Simulation summary

amorphous oxide of Ga and Zn in the atomic ratio 5:1, O atom (bonded to 3 Ga; 4.00 Å from the defect) at interstitial H (charge -1; as H on metal; nearest metals Ga at 1.6 Å, Ga at 2.4 Å, Ga at 2.9 Å, Ga at 3.0 Å and Zn at 3.1 Å)
functional: r²SCAN
remark: not checked against measurements; a learned potential made the glass; usually not the lowest form at this charge; without the cell's charged background, about 0.2 eV higher per unit of positive charge; with the core hole its sign may differ
initial-state O 1s binding-energy shift (relative to its element's mean in the defect-free film): -0.36 eV
initial-state O 1s binding-energy shift (relative to the same atom without the defect): -0.10 eV

amorphous In2O3, interstitial H (charge -1; with two electrons trapped on metals)
functional: r²SCAN
remark: not checked against measurements; a learned potential made the glass; without the cell's charged background, about 0.2 eV higher per unit of positive charge; with the core hole its sign may differ; most sites may ionize in a larger cell; some sites aren't minima in HSE06; most sites include a lasting rearrangement of the glass; most sites are probably less stable than at charge +1
initial-state O 1s binding-energy shift (averaged over the O other than a hydroxyl's within 4 Å of the defect, relative to the same atoms without it, mean over 16 sites): -0.02 eV
initial-state O 1s binding-energy shift (averaged over the O other than a hydroxyl's within 4 Å of the defect, relative to the same atoms without it, lowest of 16 sites): -0.16 eV
initial-state O 1s binding-energy shift (averaged over the O other than a hydroxyl's within 4 Å of the defect, relative to the same atoms without it, highest of 16 sites): 0.24 eV

low-density non-crystalline InGaZnO<sub>4</sub> (mass density 5.53 g/cm³), O atom (neighbours Ga at 1.91 Å (which has 5 O), In at 2.22 Å (5 O), In at 2.24 Å (5 O), In at 2.26 Å (5 O); 2.45 Å from the defect) at an O vacancy holding one H (charge +1; as H on metal; the missing O was bonded to 3 In and 1 Ga; nearest metals Ga at 1.9 Å, In at 2.5 Å, In at 2.5 Å, In at 2.6 Å and Ga at 3.3 Å)
functional: r²SCAN
remark: not checked against measurements; a learned potential made the glass; without the cell's charged background, about 0.2 eV higher per unit of positive charge; with the core hole its sign may differ
initial-state O 1s binding-energy shift (relative to its element's mean in the defect-free film): 0.61 eV
initial-state O 1s binding-energy shift (relative to the same atom without the defect): 0.41 eV

amorphous oxide of In and Ga in the atomic ratio 1:2, O atom (bonded to 2 In and 2 Ga; 3.32 Å from the defect) at an O vacancy (charge +2; the missing O was bonded to 1 In and 2 Ga; nearest metals Ga at 2.1 Å, In at 2.1 Å, Ga at 2.2 Å, Ga at 2.6 Å and Ga at 3.4 Å)
functional: r²SCAN
remark: not checked against measurements; a learned potential made the glass; includes a lasting rearrangement of the glass; without the cell's charged background, about 0.2 eV higher per unit of positive charge; with the core hole its sign may differ
initial-state O 1s binding-energy shift (relative to its element's mean in the defect-free film): 0.28 eV
initial-state O 1s binding-energy shift (relative to the same atom without the defect): -0.14 eV

a-InGaZnO (In:Ga:Zn = 5:1:3), O atom (bonded to 2 In and 2 Zn; 3.47 Å from the defect) at an O vacancy holding one H (charge -1; as H on metal; the missing O was bonded to 2 In, 1 Ga and 1 Zn; nearest metals Ga at 2.0 Å, In at 2.2 Å, In at 2.2 Å, Zn at 2.3 Å and In at 3.4 Å)
functional: r²SCAN
remark: not checked against measurements; a learned potential made the glass; it may ionize in a larger cell; metals trap two of the electrons, and in HSE06 such forms are almost never as stable as charge +1; without the cell's charged background, about 0.2 eV higher per unit of positive charge; with the core hole its sign may differ
initial-state O 1s binding-energy shift (relative to its element's mean in the defect-free film): -0.22 eV
initial-state O 1s binding-energy shift (relative to the same atom without the defect): 0.18 eV

a-InGaZnO (In:Ga:Zn = 3:1:1), O atom (bonded to 3 In and 1 Ga; to 4 In without the defect; 3.76 Å from the defect) at interstitial H (charge -1; as a hydroxyl; nearest metals In at 2.7 Å, In at 2.8 Å, In at 2.9 Å, In at 3.0 Å and Zn at 3.1 Å)
functional: r²SCAN
remark: not checked against measurements; a learned potential made the glass; metals trap two of the electrons, and in HSE06 such forms are almost never as stable as charge +1; includes a lasting rearrangement of the glass; without the cell's charged background, about 0.2 eV higher per unit of positive charge; with the core hole its sign may differ
initial-state O 1s binding-energy shift (relative to its element's mean in the defect-free film): -0.51 eV
initial-state O 1s binding-energy shift (relative to the same atom without the defect): -0.21 eV

a-InGaZnO (In:Ga:Zn = 2:1:1), O atom (bonded to 2 In, 1 Ga and 1 Zn; 3.13 Å from the defect) at an O vacancy holding two H (charge 0; as two H on metals; the missing O was bonded to 1 In, 1 Ga and 2 Zn; nearest metals In at 1.9 Å, Ga at 2.0 Å, Zn at 2.1 Å, Zn at 2.2 Å and Zn at 3.6 Å)
functional: r²SCAN
remark: not checked against measurements; a learned potential made the glass; with the core hole its sign may differ
initial-state O 1s binding-energy shift (relative to its element's mean in the defect-free film): 0.37 eV
initial-state O 1s binding-energy shift (relative to the same atom without the defect): 0.00 eV

a-InGaZnO (In:Ga:Zn = 2:1:3), O atom (bonded to 3 In and 1 Zn; 2.52 Å from the defect) at an O vacancy holding one H (charge +1; as H on metal; the missing O was bonded to 1 In and 2 Zn; nearest metals Zn at 2.0 Å, Zn at 2.2 Å, In at 2.5 Å, Zn at 3.0 Å and In at 3.1 Å)
functional: r²SCAN
remark: not checked against measurements; a learned potential made the glass; without the cell's charged background, about 0.2 eV higher per unit of positive charge; with the core hole its sign may differ
initial-state O 1s binding-energy shift (relative to its element's mean in the defect-free film): -0.16 eV
initial-state O 1s binding-energy shift (relative to the same atom without the defect): -0.12 eV

amorphous In-Ga oxide (In:Ga = 1:1), O atom (bonded to 2 In and 1 Ga; 3.04 Å from the defect) at interstitial H (charge +1; as a hydroxyl; nearest metals In at 2.7 Å, In at 2.7 Å, In at 2.7 Å, Ga at 3.0 Å and In at 3.3 Å)
functional: r²SCAN
remark: not checked against measurements; a learned potential made the glass; without the cell's charged background, about 0.2 eV higher per unit of positive charge; with the core hole its sign may differ
initial-state O 1s binding-energy shift (relative to its element's mean in the defect-free film): -0.37 eV
initial-state O 1s binding-energy shift (relative to the same atom without the defect): 0.08 eV

amorphous In-Ga oxide (In:Ga = 3:1), O atom (neighbours In at 2.18 Å (which has 5 O), In at 2.20 Å (6 O), In at 2.22 Å (5 O), In at 2.40 Å (6 O); 2.4 Å from the defect) at an O vacancy holding one H (charge +1; as H on metal; the missing O was bonded to 4 In; nearest metals In at 2.0 Å, In at 2.4 Å, In at 2.5 Å, In at 2.6 Å and In at 3.2 Å)
functional: r²SCAN
remark: not checked against measurements; a learned potential made the glass; without the cell's charged background, about 0.2 eV higher per unit of positive charge; with the core hole its sign may differ
initial-state O 1s binding-energy shift (relative to its element's mean in the defect-free film): 0.23 eV
initial-state O 1s binding-energy shift (relative to the same atom without the defect): 0.24 eV

amorphous In-Ga-Zn oxide (In:Ga:Zn = 1:1:2), O atom (bonded to 1 In, 1 Ga and 1 Zn; 3.76 Å from the defect) at an O vacancy holding two H (charge 0; as two H on metals; the missing O was bonded to 2 In and 2 Zn; nearest metals Zn at 2.1 Å, Zn at 2.2 Å, In at 2.2 Å, In at 2.5 Å and Zn at 3.5 Å)
functional: r²SCAN
remark: not checked against measurements; a learned potential made the glass; with the core hole its sign may differ
initial-state O 1s binding-energy shift (relative to its element's mean in the defect-free film): -0.27 eV
initial-state O 1s binding-energy shift (relative to the same atom without the defect): -0.09 eV

a-InGaZnO (In:Ga:Zn = 4:2:3), O atom (bonded to 1 In, 1 Ga and 1 Zn; 3.01 Å from the defect) at interstitial H (charge +1; as a hydroxyl; nearest metals Zn at 2.5 Å, Zn at 2.5 Å, In at 2.5 Å, Ga at 2.8 Å and Ga at 2.8 Å)
functional: r²SCAN
remark: not checked against measurements; a learned potential made the glass; without the cell's charged background, about 0.2 eV higher per unit of positive charge; with the core hole its sign may differ
initial-state O 1s binding-energy shift (relative to its element's mean in the defect-free film): 0.12 eV
initial-state O 1s binding-energy shift (relative to the same atom without the defect): 0.21 eV

amorphous oxide of In and Zn in the atomic ratio 1:1, O atom (bonded to 3 In and 1 Zn; 3.50 Å from the defect) at an O vacancy holding one H (charge +1; as H on metal; the missing O was bonded to 1 In and 3 Zn; nearest metals Zn at 1.9 Å, Zn at 2.0 Å, Zn at 2.1 Å, Zn at 2.7 Å and In at 3.0 Å)
functional: r²SCAN
remark: not checked against measurements; a learned potential made the glass; includes a lasting rearrangement of the glass; without the cell's charged background, about 0.2 eV higher per unit of positive charge; with the core hole its sign may differ
initial-state O 1s binding-energy shift (relative to its element's mean in the defect-free film): -0.37 eV
initial-state O 1s binding-energy shift (relative to the same atom without the defect): -0.10 eV

amorphous oxide of In and Zn in the atomic ratio 1:3, O atom (bonded to 1 In and 4 Zn; to 1 In and 3 Zn without the defect; 3.77 Å from the defect) at an O vacancy holding one H (charge +1; as H on metal; the missing O was bonded to 2 In and 2 Zn; nearest metals In at 2.1 Å, Zn at 2.2 Å, In at 2.5 Å, Zn at 2.7 Å and Zn at 2.7 Å)
functional: r²SCAN
remark: not checked against measurements; a learned potential made the glass; without the cell's charged background, about 0.2 eV higher per unit of positive charge; with the core hole its sign may differ
initial-state O 1s binding-energy shift (relative to its element's mean in the defect-free film): 0.33 eV
initial-state O 1s binding-energy shift (relative to the same atom without the defect): 0.17 eV

a-InGaZnO (In:Ga:Zn = 3:2:1), O atom (bonded to 3 In and 1 Ga; 2.97 Å from the defect) at an O vacancy holding one H (charge +1; as H on metal; the missing O was bonded to 3 In and 1 Ga; nearest metals In at 1.9 Å, In at 2.2 Å, In at 2.6 Å, Ga at 2.7 Å and In at 3.8 Å)
functional: r²SCAN
remark: not checked against measurements; a learned potential made the glass; without the cell's charged background, about 0.2 eV higher per unit of positive charge; with the core hole its sign may differ
initial-state O 1s binding-energy shift (relative to its element's mean in the defect-free film): -0.27 eV
initial-state O 1s binding-energy shift (relative to the same atom without the defect): -0.03 eV

amorphous In-Ga-Zn oxide (In:Ga:Zn = 5:1:6), O atom (bonded to 2 In, 1 Ga and 1 Zn; 3.32 Å from the defect) at interstitial H (charge +1; as a hydroxyl; nearest metals Zn at 2.2 Å, Zn at 2.5 Å, In at 2.6 Å, In at 2.7 Å and Ga at 2.9 Å)
functional: r²SCAN
remark: not checked against measurements; a learned potential made the glass; without the cell's charged background, about 0.2 eV higher per unit of positive charge; with the core hole its sign may differ
initial-state O 1s binding-energy shift (relative to its element's mean in the defect-free film): 0.34 eV
initial-state O 1s binding-energy shift (relative to the same atom without the defect): 0.05 eV

a-InGaZnO (In:Ga:Zn = 1:3:6), O atom (bonded to 2 Ga and 1 Zn; to 3 Ga and 1 Zn without the defect; 2.46 Å from the defect) at an O vacancy holding one H (charge -1; as H on metal; the missing O was bonded to 2 Ga and 1 Zn; nearest metals Ga at 1.8 Å, Zn at 2.0 Å, Ga at 2.4 Å, Zn at 2.5 Å and Zn at 3.1 Å)
functional: r²SCAN
remark: not checked against measurements; a learned potential made the glass; it may ionize in a larger cell; metals trap two of the electrons, and in HSE06 such forms are almost never as stable as charge +1; without the cell's charged background, about 0.2 eV higher per unit of positive charge; with the core hole its sign may differ
initial-state O 1s binding-energy shift (relative to its element's mean in the defect-free film): 0.10 eV
initial-state O 1s binding-energy shift (relative to the same atom without the defect): 0.00 eV

a-InGaZnO (In:Ga:Zn = 1:1:4), O atom (bonded to 1 In and 3 Zn; 3.34 Å from the defect) at an O vacancy holding one H (charge -1; as H on metal; the missing O was bonded to 1 Ga and 2 Zn; nearest metals Zn at 1.6 Å, Zn at 1.7 Å, Zn at 2.1 Å, Zn at 2.2 Å and Zn at 3.3 Å)
functional: r²SCAN
remark: not checked against measurements; a learned potential made the glass; it may ionize in a larger cell; metals trap two of the electrons, and in HSE06 such forms are almost never as stable as charge +1; includes a lasting rearrangement of the glass; without the cell's charged background, about 0.2 eV higher per unit of positive charge; with the core hole its sign may differ
initial-state O 1s binding-energy shift (relative to its element's mean in the defect-free film): 0.15 eV
initial-state O 1s binding-energy shift (relative to the same atom without the defect): -0.25 eV

amorphous oxide of In and Zn in the atomic ratio 2:1, O atom (bonded to 3 In; 3.34 Å from the defect) at an O vacancy holding one H (charge -1; as H on metal; the missing O was bonded to 3 In; nearest metals In at 1.5 Å, In at 2.1 Å, In at 2.4 Å, Zn at 2.4 Å and In at 3.6 Å)
functional: r²SCAN
remark: not checked against measurements; a learned potential made the glass; it may ionize in a larger cell; metals trap two of the electrons, and in HSE06 such forms are almost never as stable as charge +1; includes a lasting rearrangement of the glass; without the cell's charged background, about 0.2 eV higher per unit of positive charge; with the core hole its sign may differ
initial-state O 1s binding-energy shift (relative to its element's mean in the defect-free film): -0.11 eV
initial-state O 1s binding-energy shift (relative to the same atom without the defect): 0.10 eV

a-InGaZnO (In:Ga:Zn = 1:3:2), O atom (bonded to 2 Ga and 1 Zn; 3.40 Å from the defect) at an O vacancy (charge 0; the missing O was bonded to 3 Ga; nearest metals Ga at 1.4 Å, Ga at 1.7 Å, Ga at 2.1 Å, Ga at 3.5 Å and Ga at 3.5 Å)
functional: r²SCAN
remark: not checked against measurements; a learned potential made the glass; with the core hole its sign may differ
initial-state O 1s binding-energy shift (relative to its element's mean in the defect-free film): -0.39 eV
initial-state O 1s binding-energy shift (relative to the same atom without the defect): -0.17 eV

amorphous oxide of In and Zn in the atomic ratio 1:2, O atom (of a hydroxyl; neighbours Zn at 1.90 Å (which has 4 O), Zn at 2.05 Å (4 O); H at 1.007 Å; 1.01 Å from the defect) at interstitial H (charge -1; as a hydroxyl; nearest metals Zn at 2.3 Å, Zn at 2.4 Å, Zn at 2.5 Å, In at 2.8 Å and Zn at 3.0 Å)
functional: r²SCAN
remark: not checked against measurements; a learned potential made the glass; metals trap two of the electrons, and in HSE06 such forms are almost never as stable as charge +1; without the cell's charged background, about 0.2 eV higher per unit of positive charge; with the core hole its sign may differ
initial-state O 1s binding-energy shift (relative to its element's mean in the defect-free film): 0.18 eV
initial-state O 1s binding-energy shift (relative to the same atom without the defect): -0.03 eV

amorphous oxide of Ga and Zn in the atomic ratio 1:1, O atom (bonded to 2 Ga and 1 Zn; 3.07 Å from the defect) at interstitial H (charge -1; as H on metal; nearest metals Zn at 1.6 Å, Ga at 2.2 Å, Ga at 2.4 Å, Ga at 2.9 Å and Ga at 3.0 Å)
functional: r²SCAN
remark: not checked against measurements; a learned potential made the glass; usually not the lowest form at this charge; without the cell's charged background, about 0.2 eV higher per unit of positive charge; with the core hole its sign may differ
initial-state O 1s binding-energy shift (relative to its element's mean in the defect-free film): 0.12 eV
initial-state O 1s binding-energy shift (relative to the same atom without the defect): -0.15 eV

amorphous In-Ga-Zn oxide (In:Ga:Zn = 3:1:2), O atom (bonded to 2 In and 2 Zn; 3.45 Å from the defect) at an O vacancy (charge 0; the missing O was bonded to 1 In, 1 Ga and 2 Zn; nearest metals Ga at 1.7 Å, Zn at 1.8 Å, Zn at 1.9 Å, In at 2.6 Å and Ga at 3.3 Å)
functional: r²SCAN
remark: not checked against measurements; a learned potential made the glass; with the core hole its sign may differ
initial-state O 1s binding-energy shift (relative to its element's mean in the defect-free film): 0.55 eV
initial-state O 1s binding-energy shift (relative to the same atom without the defect): -0.12 eV

amorphous oxide of In and Ga in the atomic ratio 2:1, O atom (bonded to 4 In; 3.18 Å from the defect) at an O vacancy (charge 0; the missing O was bonded to 4 In; nearest metals In at 1.9 Å, In at 2.1 Å, In at 2.2 Å, In at 2.6 Å and In at 3.6 Å)
functional: r²SCAN
remark: not checked against measurements; a learned potential made the glass; it may ionize in a larger cell; with the core hole its sign may differ
initial-state O 1s binding-energy shift (relative to its element's mean in the defect-free film): 0.47 eV
initial-state O 1s binding-energy shift (relative to the same atom without the defect): -0.04 eV

a-InGaZnO (In:Ga:Zn = 4:1:1), O atom (bonded to 2 In and 2 Ga; 3.40 Å from the defect) at interstitial H (charge +1; as a hydroxyl; nearest metals In at 2.7 Å, Ga at 2.7 Å, In at 2.7 Å, In at 2.8 Å and In at 2.9 Å)
functional: r²SCAN
remark: not checked against measurements; a learned potential made the glass; without the cell's charged background, about 0.2 eV higher per unit of positive charge; with the core hole its sign may differ
initial-state O 1s binding-energy shift (relative to its element's mean in the defect-free film): -0.05 eV
initial-state O 1s binding-energy shift (relative to the same atom without the defect): 0.06 eV